First-principles data

Formula & Space group & Theory & E_mix (ref. VIr and VNi, both P4/mmm) [meV per atom] \\
\hline
IrNi2V3 & C2/m & RPA@r2SCAN & -39.20 \\